Calculated properties

## K2HfH6 (space group P-62m), Rb substituting for K, 1 in 12
HSE06 hybrid DFT results
lattice constant a: 6.368 Å
lattice constant c: 3.272 Å
mean distance from the doped site to its 9 nearest neighbours: 2.762 Å
change in volume per atom: 0.937 %

## Mg3Cd3Se2Te4 (space group P3m1, trigonal), sodium-for-magnesium substitution (site 2 of 3), 1 of 9 replaced
r2SCAN meta-GGA results
lattice constant a: 4.472 Å
lattice constant c: 22.27 Å
mean distance from the doped site to its 4 nearest neighbours: 2.911 Å
change in volume per atom: 0.620 %

## ScCuSnS3 (space group Cmc21, orthorhombic), chlorine-for-sulfur substitution (next to 1 Cu, 2 Sc and 1 Sn), dopant: Cl, 8.33%
r2SCAN meta-GGA results
lattice constant a: 3.797 Å
lattice constant b: 13.15 Å
lattice constant c: 9.853 Å
mean distance from the doped site to its 4 nearest neighbours: 2.815 Å
change in volume per atom: 0.526 %

## CrB-type tantalum monoboride, cadmium-for-tantalum substitution, 1 of 14 replaced
r2SCAN meta-GGA results
lattice constant a: 3.306 Å
lattice constant b: 8.736 Å
lattice constant c: 3.150 Å
mean distance from the doped site to its 7 nearest neighbours: 2.533 Å
change in volume per atom: 1.009 %